DFT results

## Ag3FeP2O8 [C2/m]
r2SCAN results
net magnetization: 0.00 μ_B/atom

## AlIn [P4/mmm]
PET-OMat-S (machine-learned potential) results
remark: doubtful: it relaxed to a cell whose proportions differ from the given one's by over 8%
volume: 22.1 Å³/atom

## InGa2AlSe6 [R3], +1.6% biaxial strain in the (0001) plane
PBEsol results
lattice parameter a: 6.665 angstrom
unit-cell parameter c: 17.50 angstrom
crystallographic density D_x: 5.587 g/cm^3
mean nearest-neighbour (NN) spacing: 2.562 angstrom
minimum first-shell coordination distance d_min of Se: 2.541 angstrom
maximum distance from Se to its first-shell neighbors: 2.855 angstrom

## trigonal TaSi2C3 [No. 156]
SevenNet-l3i5 (machine-learned potential) results
volume: 11.7 Å³/atom